Within RPBE, Ru/Pt(111) (single adatom, 3% biaxial tensile strain) (remark: not checked against measurements) is found to have a hopping diffusion barrier in the easiest direction of 0.443 eV and a barrier for exchange with a surface atom of 0.568 eV.
Within RPBE, a single Mn adatom on the Zn(0001) surface (remark: the same calculation in r2SCAN+rVV10 missed its lab check on barriers; the search for paths was incomplete; a saddle lies slightly off the traced path; functionals disagree on its spin) is found to have a hopping diffusion barrier in the easiest direction of 0.112 eV and a barrier for exchange with a surface atom of 0.484 eV.
Within r2SCAN+rVV10, a single Mo adatom on Rh(111) with a quarter monolayer of N (remark: not checked against measurements; the slab's magnetism may be an artefact; the added element's arrangement is assumed) is found to have a hopping diffusion barrier in the easiest direction of 1.038 eV.
a single Bi adatom on Ru(0001) was studied in r2SCAN+rVV10 (remark: this method missed its lab check on barriers), where its hopping diffusion barrier in the easiest direction equals 0.122 eV.